1. Ir4PdAuZn6 in I4/mmm, +2% uniaxial strain along [001]: BLYP density of states within about 0.4 eV of the Fermi energy 0.459 states/eV per atom
2. CaLu2SbN in P4/mmm, lattice parameters set to CaLa2SbN values: SG4 density of states within about 0.2 eV of the Fermi energy 0.890 states/eV per atom
3. Zr2S in P-3m1: r2SCAN lowest zone-center optical phonon frequency (negative if imaginary) 125.2 cm-1
4. cobalt silicide Co3Si in Fm-3m: LDA net magnetic moment μ 0.86 μ_B/atom